Calculated properties

## OH-terminated α-cristobalite SiO2(101) bearing 4.9 single Si–OH groups per square nanometer, Sn atom (in Cl3H2HfO3Sn; bonded to 3 O, and to 2 O of the surface) of the adsorbed product of the step Sn-O-H* + HfCl4 → Sn-O-HfCl3* + HCl (earlier: SnCl4 binds at O-H and loses Cl as HCl, then H2O replaces the grafted group's Cl with OH, releasing HCl (three times)), 0.61 nm⁻² coverage
HSE06 ΔSCF on r2SCAN+rVV10 geometries results
remark: its lab check passed, but had no case like this; its calibration, in a metal, may not carry over; the product may have lower forms
EB(Sn 3d5/2) (adsorbate-free surface E_vac = 0, calibrated to one experimental line): 493.97 eV

## clean (110) face of SnO2 in the rutile structure, surface Sn atom (bonded to 5 O, and to Cl of the adsorbate; 1.3 Å below the adsorbate-free surface's top heavy atom) beside the adsorbed product of the step HfCl4 → HfCl3* + Cl*, 0.78 nm⁻² coverage
r2SCAN ΔSCF on r2SCAN+rVV10 geometries results
remark: its lab check passed, but had no case like this; its calibration, in a metal, may not carry over; the product may have lower forms
EB(Sn 3d5/2) (adsorbate-free surface E_vac = 0, calibrated to one experimental line): 493.21 eV